{"compound": "HfZrS3", "space_group": "C2/m", "method": "DFT (r2SCAN)", "calculated band gap [eV]": 0.00}
{"compound": "ThHfO4", "space_group": "C2/c", "method": "hybrid DFT (HSE06)", "calculated band gap [eV]": 6.44}
{"compound": "monoclinic lanthanum orthotantalate", "method": "hybrid DFT (HSE06)", "calculated band gap [eV]": 5.05}
{"compound": "Sc6Al2O", "space_group": "Fm-3m", "method": "DFT (r2SCAN)", "calculated band gap [eV]": 0.00}